Calculated properties

We ran HSE06-D3(BJ)//r²SCAN+rVV10 on the etch step Cl2(g) → Cl (held as an anion, near the surface but with no covalent bond to it) + Cl (on the site's own Si and its neighbour Si), with the surface's Si-Si parted (the first reaction of Cl2 near the Si-Si back bond of (*Si)2(*SiCl)SiCl) on dimer-reconstructed Si(100)-(2×1) surface with each dimer atom capped by one Cl (in-plane supercell area: 1.18 nm2) (remark: not checked against measurements) and found that its initial-state adsorption energy E_ads (negative values indicate binding) is -0.19 eV and its reaction energy from the separated reactants to the product is -0.04 eV.
When the etch step (*Ge)(*GeH)(*Si)Si(OH) + H2O(g) → (*GeH)(*Si)Si(OH)2 + *GeH (H2O breaking the Si-Ge back bond) on H-terminated Si0.5Ge0.5(100)-(2×1) with one H per dimer atom (scission of the 2.40 Å bond at the Si center initially coordinated by one O (1.66 Å), one Si (2.36 Å) and two Ge (2.40, 2.47 Å), 1.22 nm² cell) is calculated with r²SCAN+rVV10 (remark: not checked against measurements; one random arrangement of the alloy), the binding energy of the reactant to the surface (negative if bound) is -0.53 eV, the reaction energy from separated reactants to product is -0.22 eV and the energy of reaction from isolated reactants to product at the most favorable site sampled is -0.27 eV.
We ran RPBE//r²SCAN+rVV10 on the reaction O-H* + HfCl4 → O-HfCl3* + HCl (first ligand exchange) on hydroxylated α-Al2O3(0001) surface (15.3 bridging OH nm⁻²) (1.37 nm² simulation cell) (remark: not checked against measurements) and found that its binding energy before reaction (negative if bound) is -0.60 eV and its overall reaction energy at the best site found, separated reactants to separated products is -0.61 eV.
We ran ωB97M-V//r²SCAN+rVV10 with a CCSD(T) cluster correction on the reaction N-Si(SiCl3)Cl2* + H → N-Si(SiCl3)Cl* + HCl (ligand's removal by a hydrogen atom; following N-H* + Si2Cl6 → N-Si(SiCl3)Cl2* + HCl; the grafted Si is bonded to one NH of the surface; SiCl3 = trichlorosilyl) on β-Si3N4(0001) with 6.0 NH2 and 6.0 NH per nm² (1.50 nm² cell) (remark: not checked against measurements) and found that its binding energy before reaction (negative if bound) is 0.03 eV, its reaction energy ΔE, separated reactants → separated products is 0.17 eV, its reaction energy to the adsorbed product state, referenced to the separated reactants, before desorption is 0.02 eV and its product desorption energy is 0.15 eV.
When the reaction Y-O-H* + HfCl4 → Y-O-HfCl3* + HCl (next cycle's ligand exchange; following O-H* + YCp3 → O-Y(C5H5)2* + CpH and then O-Y(C5H5)2* + H2O → O-Y(C5H5)(OH)* + CpH and then O-Y(C5H5)(OH)* + H2O → O-Y(OH)2* + CpH; the grafted Y is bonded to three O and one OH of the surface) on SiO2(101) surface (α-cristobalite) bearing 4.9 OH/nm² as single silanols (1.63 nm² simulation cell) is calculated with rev-vdW-DF2//r²SCAN+rVV10 (remark: not checked against measurements; a surface group had already gained or lost an atom, unlike in the equation; the starting fragment isn't quite the equation's), the binding energy before reaction (negative if bound) is -2.24 eV, the reaction energy ΔE, separated reactants → separated products is -0.52 eV, the overall reaction energy at the best site found, separated reactants to separated products is -0.67 eV, the reaction energy to the adsorbed product state, referenced to the separated reactants, before desorption is -1.12 eV and the product desorption energy is 0.60 eV.
When the reaction SiH3CH3(g) → SiH2CH3* + H* (dissociative adsorption) at neighbouring atoms of two dimers in one row (bare Ge and bare Ge) on clean Ge(001)-2×1 (2.56 nm² cell) is calculated with r²SCAN+rVV10 (remark: not checked against measurements), the binding energy before reaction (negative if bound) is -0.48 eV and the reaction energy relative to the separated reactants is -1.44 eV.
We ran r²SCAN+rVV10 on the reaction AlCH3(g) + H* → AlH(CH3)* (insertion in a surface bond) at a surface Si atom at a step's edge on H-covered 4H-SiC(000-1) with bilayer steps (2.62 nm² cell) (remark: not checked against measurements) and found that its binding energy before reaction (negative if bound) is -0.49 eV and its reaction energy relative to the separated reactants is -1.29 eV.